compound	symmetry	system	functional	remark	result	experimental value
HgIn2	I4/mmm	(100) surface, 6.8 Å film	DFT (PBE)	-	density of states within about 0.2 eV of the Fermi energy 0.495 states/eV per atom	-
NiAl5	P2/m	(001) slab, 6.5 Å slab	r2SCAN meta-GGA	doubtful	density of states within about 0.2 eV of the Fermi energy 0.456 states/eV per atom	-
Fe3Sn	Fm-3m	-	rev-vdW-DF2	-	density of states within about 0.2 eV of the Fermi energy 0.878 states/eV per atom; mean Fermi speed 3.145 10⁵ m/s; electron spin polarization in an energy window around E_F -31.27 %; largest single-site spin moment (m_max) 2.533 μ_B	Fe3Sn (D0_19, P63/mmc): ordered moment = 2.27 μB (for Fe, 77 K)
W	-	(110) surface slab, thickness ≈ 11 Å, Nb substituted for the outermost W	DFT (PBE)	-	density of states within about 0.2 eV of the Fermi energy 0.674 states/eV per atom	-
NaO2	Pnnm	(010) slab, 11.1 Å slab	r2SCAN meta-GGA	-	density of states within about 0.2 eV of the Fermi energy 0.997 states/eV per atom	-
Ni3Al4	C2/m	-	DFT (PBEsol)	-	density of states within about 0.2 eV of the Fermi energy 0.494 states/eV per atom	-
rock-salt HfC	Fm-3m	(110) surface, 6.5 Å film	DFT (PBE)	-	density of states within about 0.2 eV of the Fermi energy 0.254 states/eV per atom	-
Ce2Cu3Zn	Cm	-	r2SCAN+D3(BJ)	-	density of states within about 0.2 eV of the Fermi energy 1.102 states/eV per atom	-
RuNiAl2	-	(110) surface slab, thickness ≈ 10 Å, Si substituted for the outermost Al	DFT (PBEsol)	-	density of states within about 0.2 eV of the Fermi energy 0.293 states/eV per atom	-
NbNiAl2	I-4m2	-	r2SCAN meta-GGA	-	density of states within about 0.2 eV of the Fermi energy 0.831 states/eV per atom; mean Fermi speed 3.153 10⁵ m/s	-
Si9C	Imm2	(100) slab, 7.3 Å slab	DFT-LDA	-	density of states within about 0.2 eV of the Fermi energy 0.252 states/eV per atom	-
ThCr2Si2-type BaRh2As2	I4/mmm	-	DFT (PBEsol)	-	density of states within about 0.2 eV of the Fermi energy 0.631 states/eV per atom	-